Computed values

r2SCAN run on hafnium nickel iridium boride (Hf₂Ni₂Ir₄B) in No. 139 finished: Hf 5d partial density of states at the Fermi level per eV per Hf atom = 0.070, Ni 3d partial density of states at the Fermi level per eV per Ni atom = 0.72, Ir 5d partial density of states at the Fermi level per eV per Ir atom = 0.46, B 2p partial density of states at the Fermi level per eV per B atom = 0.069